Computed values

With ωB97M-V/SMD//B3LYP-D4, we obtain for Int2 (TaO(OH)₂-OTaO(OH)₂ + H₂SO₄, Ta–O cleavage, Ta₂O₅ cluster model, aq.) (3 further explicit waters, etchant at 1 mol/L, its parts already together, a path on which the metal first binds the new group; at this point: with the bond whole and a new group other than water on the metal) a Wiberg bond index of the Ta–O bond to the leaving group of 0.48, an IAO charge on the central Ta atom of 2.01 e and an intrinsic atomic orbital (IAO) charge of the departing oxygen of -0.81 e.
With ωB97M-V/SMD//B3LYP-D4, we obtain for the transition state in the aqueous cleavage of the Ta-O bond of TaO(OH)2-OTaO(OH)2 (a cluster model of Ta2O5) by acid hydrolysis with H3O⁺ (4 further explicit waters, etchant at 1 mol/L, hydrolysis; at this point: Ta-O breaks) a Wiberg bond index of the Ta–O bond to the leaving group of 0.06, an IAO charge on the central Ta atom of 2.07 e and an intrinsic atomic orbital (IAO) charge of the departing oxygen of -0.79 e.